Computed values

- Ar at the Σ5 (210)/[001] symmetric tilt GB in body-centred cubic Mo, one solute atom per 0.89 nm²: RPBE (remark: only its sign in r2SCAN was checked against measurements) change in ideal work of separation per segregant atom, Rice-Wang thermodynamic model, segregant remaining at its as-fractured site (negative if embrittling) -6.51 eV
- clean β-Si3N4(10-10) surface, surface Si atom (bonded to 3 N, and to Cl of the adsorbate; 0.4 Å above the adsorbate-free surface's top heavy atom; Si-N 1.69 to 1.76 Å, Si-adsorbate Cl 2.04 Å; one of 2 alike) beside reacted ZrCl4 (split into Cl2Zr (on N and Si) and 2 × Cl (on Si)), coverage 0.76 per nm²: PBEsol ΔSCF on r2SCAN+rVV10 geometries (remark: its lab check passed, but had no case like this; other products may be lower) BE(Si 2p3/2) relative to E_vac of the surface prior to adsorption (single-line experimental calibration) 107.83 eV, EB(Si 2p3/2) − EB(substrate Si 2p3/2) 0.56 eV
- amorphous multicomponent oxide with In, Ga and Zn cations in a mole ratio of 1:4:1, Ga atom (bonded to 4 O; 3.91 Å from the defect) at an O vacancy holding two H (charge +2; as one H on metal and a hydroxyl; the missing O was bonded to 2 Ga and 1 Zn; nearest metals Ga at 1.9 Å, Ga at 2.2 Å, Zn at 2.6 Å, Ga at 3.0 Å and Ga at 3.6 Å): HSE06 on r2SCAN geometries (remark: such values missed their lab check; a learned potential made the glass) C_Q(⁷¹Ga) 17.2 MHz
- Nd-doped layered hexagonal AlN (4.17% of cation sites, layers held flat), stress-free, one quasi-random Al46Nd2N48 cell: LDA (remark: the same calculation in HSE06 missed its lab check; 4f levels left out) computed electronic band gap (counting any defect levels) 3.17 eV
- 4H-SiC(0001) with each top Si singly capped by H, 6.1 H per nm² of which are replaced by Cl, 0.98 nm² cell: r2SCAN+rVV10 (remark: from a provisional projection; on the hexagonally stacked one of this polytype's two terraces) average Cl–Si ICOHP of added Cl bonded to 1 Si -7.55 eV, ICOBI_avg (Cl–Si) for added Cl with 1 Cl–Si bonds 0.88
- α-cristobalite SiO2(101) with a single-silanol density of 4.9 nm⁻², band of the O-H stretch of OH bonded to Si (one mode per cell) at the reacting site after the step O-SiMe3* + SiH2Cl2 → O-SiH2Cl* + SiMe3Cl (earlier: SiMe3(NMe2) binds at O-H and loses NMe2 as HNMe2), 1.6 nm² cell: r2SCAN+rVV10 (remark: not checked against measurements; the product may have lower forms) IR intensity per cell from the dynamic dipole normal to the surface 27 km/mol
- shorted MIM capacitor with a wurtzite Al0.67Sc0.33N(0001) dielectric and Pt(111) electrodes, 8 cation planes thick, ordered alloy with zigzag chains of the rarer cation, fcc Pt strained to fit the film, abrupt single-domain model, with Ru in place of the metal of the electrode's first plane at its top interface, polarized away from the top interface: PBEsol on r2SCAN+rVV10 geometries (remark: not checked against measurements; an electrode reconstructed) modification-induced shift of the top electron barrier height relative to the unmodified interface -0.24 eV
- m-ZrO2, substitutional Pd on the Zr site, net spin 0 μB at charge 0 and 1 μB at charge -1: DD-r2SCAN (remark: such values missed their lab check) relaxation energy in charge state 0, from the equilibrium geometry of charge state -1 1.21 eV, Huang–Rhys factor on the q = 0 potential energy surface, starting from the q = -1 structure 22, accepting-mode phonon energy ħΩ for charge state 0, along the 0/-1 configuration coordinate 49 meV, relaxation energy in charge state -1, from the equilibrium geometry of charge state 0 1.28 eV, Huang–Rhys factor on the q = -1 potential energy surface, starting from the q = 0 structure 26, accepting-mode phonon energy ħΩ for charge state -1, along the 0/-1 configuration coordinate 45 meV
- amorphous Ta2O5 surface model (OH coverage = 4.7 nm⁻²), band of the Ta-O stretch of OH bonded to Ta (the lower in wavenumber of 2 such; one mode per cell), 1.3 nm² cell: r2SCAN+rVV10 (remark: one small patch, and a learned potential made the glass) mean internuclear distance r of the bonds taking part in the stretch 1.977 angstrom, longitudinal Cartesian force constant between the bonded atoms 13.7 eV/Å²
- tetragonal TiAl (P4/mmm), L10 structure, under a constant hydrostatic tension of 2 GPa: PBEsol unit-cell edge length a 3.977 angstrom, c lattice constant 4.063 angstrom
- amorphous gallium zinc oxide with an atomic Ga:Zn ratio of 2:1, Ga atom (neighbours O at 1.82, 1.86 and 1.91 Å; H at 1.61 Å; nearest metal Ga at 3.06 Å; 1.61 Å from the defect) at an O vacancy with one H 3.6 Å away (charge -1; as H on metal; the missing O was bonded to 2 Ga and 1 Zn; the metals nearest to the vacant site are Ga at 1.5 Å, Ga at 1.6 Å, Zn at 2.1 Å, Ga at 3.2 Å and Ga at 3.2 Å): LAK ΔSCF on r2SCAN geometries (remark: not checked against measurements; a learned potential made the glass; metals trap two of the electrons; includes a lasting rearrangement of the glass; without the cell's charged background, about 0.2 eV higher per unit of positive charge) EB(Ga 2p) − ⟨EB(Ga 2p, defect-free film)⟩ 0.20 eV
- gaseous GaCl, name: gallium monochloride: binary-encounter-Bethe (BEB) theory on G0W0 levels//ωB97X-D3(BJ) (remark: this method missed its lab check) peak value of the total electron ionisation cross-section Q_ion 6.95 Å²
- amorphous gallium zinc oxide with an atomic Ga:Zn ratio of 1:2, H atom (neighbours Zn at 1.68 Å (which has 3 O), Zn at 1.70 Å (3 O); nearest O at 2.45 and 2.54 Å) at interstitial H (charge -1; as H on metal; nearest metals Zn at 1.7 Å, Zn at 1.7 Å, Zn at 2.6 Å, Ga at 2.7 Å and Zn at 2.7 Å): HSE06 on r2SCAN geometries (remark: such values missed their lab check, which had only other elements; a learned potential made the glass; usually not the lowest form at this charge) ²H quadrupolar coupling constant (C_Q) -0.041 MHz, asymmetry parameter η of the electric field gradient tensor 0.71
- α-Al2O3, substitutional Y on the Al site next to substitutional Zn on the Al site, charge 0, spin 1/2, about C1 symmetry, nucleus: Zn with 5 O at 1.90 to 2.24 Å, part of the defect, 2.42 Å from the atom with the most spin: HSE06 (remark: the isotropic part lacks core polarization) ⁶⁷Zn Fermi contact parameter a -14.5 MHz, ⁶⁷Zn dipolar hyperfine coupling T (A∥ = a_iso + 2T) -2.40 MHz
- tetragonal Al3Hf (I4/mmm), freestanding 1.88-nm-thick (101)-oriented thin film, D022 structure, 21 atomic layers, both faces Al-terminated and cut 0.90 Å above the next Al layer, 300 K, current along [1-1-1]: PBEsol on rescaled r2SCAN geometries (remark: not checked against measurements; partly reconstructed from the ideal cut) ballistic conductance per unit width G/W 8.98 G₀/nm, conductance per unit cross-section in the ballistic limit 0.370 ×10¹⁵ S/m², bulk-normalized ballistic conductance per area 0.764, relative conductivity σ/σ_bulk (constant-τ approximation, same τ for both) 0.609
- normal spinel MgAl2O4, substitutional Ti on the Al site, with the pure elements as reservoirs: rev-vdW-DF2 with HSE06 band edges (remark: not checked against measurements) formation energy (EF = Eg/2) 0.44 eV, energetically most favorable charge state, Fermi level halfway between VBM and CBM 1 e
- amorphous In-Ga-Zn oxide (In:Ga:Zn = 3:2:1), Ga atom (bonded to 4 O at 1.83 to 1.89 Å), defect-free, quenched sample 3: HSE06 on r2SCAN geometries (remark: such values missed their lab check; a learned potential made the glass) C_Q(⁷¹Ga) -17.5 MHz
- cubic diamond (C), substitutional Y, charge 0, spin 1/2, about Cs symmetry, nucleus: C with 4 C at 1.51 to 1.56 Å, 2.2 Å from the atom with the most spin, mean of 2 alike: r2SCAN on HSE06 geometries spin density integrated over the atom's Voronoi cell 0.022 electrons
- trigonal Te, Ar in an interstitial position, with the pure elements as reservoirs: rev-vdW-DF2 with HSE06 band edges (remark: an unsure finite-size correction; a lower state may be missing; not converged with the cell's size; not checked against measurements) formation energy (EF = Eg/2) 2.41 eV, energetically most favorable charge state, Fermi level halfway between VBM and CBM 0.00 e
- the gas-phase ligand exchange Al(CH3)2Cl + SnCl4 → Al(CH3)Cl2 + Sn(CH3)Cl3: transition-state theory with Eckart tunneling on CCSD(T)//ωB97X-D3(BJ) (remark: not checked against measurements; overstated, as the saddle lies below the reactants; its basis overbinds saddles with such heavy atoms, so the barrier is probably too low) log₁₀ of the second-order rate constant (cm³ molecule⁻¹ s⁻¹) in the infinite-pressure limit at 100 °C -16.2, log₁₀ of the second-order rate constant (cm³ molecule⁻¹ s⁻¹) in the infinite-pressure limit at 200 °C -16.0, log₁₀ of the second-order rate constant (cm³ molecule⁻¹ s⁻¹) in the infinite-pressure limit at 300 °C -15.8, log₁₀ of the second-order rate constant (cm³ molecule⁻¹ s⁻¹) in the infinite-pressure limit at 400 °C -15.7
- O vacancy with added H near the interface of SiO2 on relaxed Si0.25Ge0.75(001), 0.0 Å into the amorphous SiO2 from interface 1: r2SCAN (remark: one site in one model; this method missed its lab check) equilibrium Si-H bond length, charge state -1 1.516 angstrom, harmonic wavenumber of the Si-H stretching vibration for charge state -1 1991 cm-1, anharmonic Si-H stretch vibration wavenumber, q = -1 1916 cm-1, harmonic Si-D bond-stretching wavenumber, charge state q = -1 1433 cm-1, anharmonic Si–D stretching-mode wavenumber (q = -1) 1394 cm-1
- Si(111), with one OH on each top Si atom, band of the O-H stretch of weakly hydrogen-bonded OH bonded to Si (one mode per cell) at the reacting site after the step O-H* + MoO2Cl2 → O-MoO2Cl* + HCl, 1.2 nm² cell: r2SCAN+rVV10 (remark: an idealized termination; the product may have lower forms) harmonic frequency 3742 cm-1, harmonic wavenumber after deuteration (H → D) 2725 cm-1
- amorphous multicomponent oxide with In, Ga and Zn cations in a mole ratio of 1:1:4, In atom (bonded to 6 O; 3.94 Å from the defect) at interstitial H (charge -1; as H on metal; nearest metals Zn at 1.8 Å, Ga at 1.8 Å, Zn at 2.2 Å, Zn at 2.5 Å and Zn at 2.7 Å): LAK on r2SCAN geometries (remark: such values missed their lab check, which had only other elements; a learned potential made the glass; usually not the lowest form at this charge) ¹¹⁵In NMR quadrupolar coupling parameter C_Q -172 MHz
- Al8SbAs7 (F-43m), interstitial Ti, an ordered alloy: DD-RSH-CAM (remark: a lower state may be missing; a further charge may be stable; this method missed its lab check) maximum stable charge state 2 e, lowest stable charge state q 0.00 e